Simulation summary

Q: What does PBEsol give for N at the coincidence interface of Ir(111) with N-terminated wurtzite AlN(000-1) (one solute atom per 0.77 nm², matched at 4:3 surface cells, rotated by 30°, AlN strained by 1% and 1%) (remark: the same calculation in r2SCAN missed its lab check; an idealized interface, with no sites tried inside the AlN; includes a transfer of charge that parted faces wouldn't have)?
A: The free-surface minus interface segregation energy per solute atom (Rice-Wang, negative = embrittling), with the solute on the AlN fracture surface is -1.62 eV.

Q: What does PBEsol give for interstitial N at the Σ5 (210)[001] symmetric tilt grain boundary in fluorite NiSi2 (one solute atom per 1.30 nm²) (remark: not checked against measurements; the cut leaves faces that lie above the crystal's plain ones)?
A: The solute-induced change in the work of separation per solute atom in the Rice-Wang model, lowest-energy site on either fracture surface (negative = embrittling) is -0.22 eV.

Task: estimate the RPBE result for fluorine at the coincidence-lattice interface of rhodium (111) with the nitrogen-terminated (111) face of TiN (one solute atom per 1.00 nm², matched at 16:13 surface cells, rotated by 13.9°, TiN strained by -0.4% and -0.4%) (remark: the same calculation in r2SCAN missed its lab check; an idealized interface, with no sites tried inside the TiN; a lower, rearranged form isn't counted).
Answer: Rice-Wang ΔW_sep per solute, solute retained on the cleaved Rh surface (< 0 embrittling) -1.96 eV

Q: What does r2SCAN give for Rh-substituting S at the [001] symmetric tilt Σ5 (310) grain boundary in CsCl-type RhAl (one solute atom per 0.84 nm²) (remark: not checked against measurements)?
A: The solute-induced change in the work of separation per solute atom in the Rice-Wang model, lowest-energy site on either fracture surface (negative = embrittling) is -2.91 eV, the W_sep(segregated) − W_sep(clean), solute at the lowest-energy site on either fracture surface is -0.55 J/m2 and the surface binding energy of the solute with respect to a substitutional site in bulk RhAl, most stable site on either fracture surface, negative for binding is -5.12 eV.

Q: What does PBEsol give for the B interstitial at the coincidence-lattice interface between Si-terminated CoSi2(111) and Ti(0001) (one solute atom per 0.86 nm², matched at 7:12 surface cells, rotated by 10.9°, Ti strained by -2.2% and -2.2%) (remark: the same calculation in r2SCAN missed its lab check; an idealized interface, with no sites tried inside the Ti; the partner has distorted; the fracture surfaces are metastable; the interface was relaxed in a higher electronic state; the conductor would break within itself first)?
A: The free-surface minus interface segregation energy per solute atom (Rice-Wang, negative = embrittling), with the solute on the CoSi2 fracture surface is 1.52 eV.

Task: estimate the PBEsol result for P substituting for Al at the Σ3 (112)[1-10] symmetric tilt grain boundary in L12 Al3Sc (one solute atom per 1.64 nm²) (remark: not checked against measurements; the cut leaves faces that lie above the crystal's plain ones).
Answer: solute-induced change in the work of separation per solute atom in the Rice-Wang model, lowest-energy site on either fracture surface (negative = embrittling) -0.35 eV

Q: What does PBEsol give for Pt at the coincidence interface of Cu(111) with β-Si3N4(0001) (one solute atom per 0.50 nm², matched at 9:1 surface cells, rotated by 0°, Si3N4 strained by -0.3% and -0.3%) (remark: the same calculation in r2SCAN missed its lab check; an idealized interface, with no sites tried inside the Si3N4; the conductor would break within itself first; the fracture surfaces are metastable)?
A: The Rice-Wang ΔW_sep per solute, solute retained on the cleaved Cu surface (< 0 embrittling) is 0.14 eV.

Task: estimate the r2SCAN result for F solute atom at the Σ3 (112) symmetric tilt grain boundary about [1-10] in fcc Cu (one solute atom per 0.63 nm²) (remark: only its sign was checked against measurements).
Answer: solute-induced change in the work of separation per solute atom in the Rice-Wang model, lowest-energy site on either fracture surface (negative = embrittling) -2.32 eV and W_sep(segregated) − W_sep(clean), solute at the lowest-energy site on either fracture surface -0.59 J/m2

Task: estimate the PBEsol result for interstitial O at the coincidence interface of C54 TiSi2(001) with bcc Ta(110) (one solute atom per 1.18 nm², matched at 6:15 surface cells, rotated by 10.7°, Ta strained by 1.6% and 0.2%, with a the shortest axis and c the longest) (remark: the same calculation in r2SCAN missed its lab check; an idealized interface, with no sites tried inside the Ta; the conductor would break within itself first).
Answer: free-surface minus interface segregation energy per solute atom (Rice-Wang, negative = embrittling), with the solute on the TiSi2 fracture surface -0.65 eV

Task: estimate the RPBE result for substitutional Mg on Ti sites at the (011) twin boundary of C54-TiSi2 (one solute atom per 1.13 nm², with a the shortest axis and c the longest) (remark: not checked against measurements; the fracture surfaces are metastable).
Answer: solute-induced change in the work of separation per solute atom in the Rice-Wang model, lowest-energy site on either fracture surface (negative = embrittling) -1.81 eV

Task: estimate the RPBE result for boron at the coincidence-lattice interface between Mo(110) and bcc Ta(110) (one solute atom per 0.63 nm², matched at 9:8 surface cells, rotated by 19.5°, Ta strained by 1.1% and 1.1%) (remark: the same calculation in r2SCAN missed its lab check; an idealized interface, with no sites tried inside the Ta; an atom of the conductor has entered the other material).
Answer: Rice-Wang ΔW_sep per solute, solute retained on the cleaved Ta surface (< 0 embrittling) -1.04 eV

Q: What does RPBE give for interstitial O at the Al3Sc(111)/Ru(0001) coincidence interface (one solute atom per 0.87 nm², matched at 3:13 surface cells, rotated by 16.1°, Ru strained by 2.7% and 2.7%) (remark: the same calculation in r2SCAN missed its lab check; an idealized interface, with no sites tried inside the Ru; the conductor would break within itself first)?
A: The free-surface minus interface segregation energy per solute atom (Rice-Wang, negative = embrittling), with the solute on the Al3Sc fracture surface is -1.13 eV.

Task: estimate the PBEsol result for Cl solute atom at a CSL interface of Mo(110) and Ru(0001) (one solute atom per 1.05 nm², matched at 15:16 surface cells, rotated by 24.7°, Ru strained by 3% and 0.9%) (remark: the same calculation in r2SCAN missed its lab check; an idealized interface, with no sites tried inside the Ru).
Answer: Rice-Wang ΔW_sep per solute, solute retained on the cleaved Mo surface (< 0 embrittling) -4.55 eV

Q: What does r2SCAN give for hcp Ru (10-11)[1-210] symmetric tilt grain boundary containing Sn (one solute atom per 0.66 nm²) (remark: only its sign was checked against measurements)?
A: The Rice-Wang change in work of separation per solute atom, solute left in its as-cleaved position (negative if embrittling) is -2.04 eV and the change in the Griffith work of interfacial separation due to the solute (solute left at the site where cleavage finds it) is -0.50 J/m2.

Task: estimate the RPBE result for interfacial B at coincident Mo(110)/TiN(001) (one solute atom per 0.84 nm², matched at 12:10 surface cells, rotated by 26.2°, TiN strained by -1.9% and -4.1%) (remark: the same calculation in r2SCAN missed its lab check; an idealized interface, with no sites tried inside the TiN; the fracture surfaces are metastable).
Answer: free-surface minus interface segregation energy per solute atom (Rice-Wang, negative = embrittling), with the solute on the TiN fracture surface 4.09 eV

Q: What does PBEsol give for Si at the coincidence interface of Cu(111) with Si-terminated 3C-SiC(111) (one solute atom per 0.72 nm², matched at 13:9 surface cells, rotated by 13.9°, SiC strained by -1.4% and -1.4%) (remark: the same calculation in r2SCAN missed its lab check; an idealized interface, with no sites tried inside the SiC; the conductor would break within itself first; includes a transfer of charge that parted faces wouldn't have)?
A: The free-surface minus interface segregation energy per solute atom (Rice-Wang, negative = embrittling), with the solute on the SiC fracture surface is -0.69 eV.